Computed values

Task: estimate the PBE result for Zn₂Cd₃SSe₂Te₂ (No. 8).
Answer: mixing energy relative to Zn₅SSe₂Te₂ and Cd₅SSe₂Te₂ in the Cm structure 12.98 meV per atom